Simulation summary

Calculations on HfGe$_2$WO$_8$ (Cmm2, No. 35) with MACE-MPA-0 (machine-learned potential) yield a bulk modulus of 186 GPa.
With DFT (PBE), we obtain for ordered VWSn$_{0.25}$Si$_{0.75}$ (P$\bar{4}$3m, No. 215) a formation energy of 0.62 eV/atom.
With r2SCAN meta-GGA, we obtain for Nb2CoNiSi2 (R-3m) (remark: doubtful) a density of states within about 0.2 eV of the Fermi level of 0.387 states/eV per atom.
With SevenNet-0 (machine-learned potential), we obtain for HgBe$_7$S$_6$Te$_2$ (P3m1, No. 156) (remark: without LO-TO splitting) a highest zone-center phonon frequency of 643 cm-1.